Simulation summary

rev-vdW-DF2 gives a single cobalt solute atom on a substitutional site 1.8 Å below the (100) surface of iridium (remark: the real surface reconstructs, unlike this one; its moment differs between functionals, so its structure may too) a change in the slab's magnetic moment of 1.3 μB.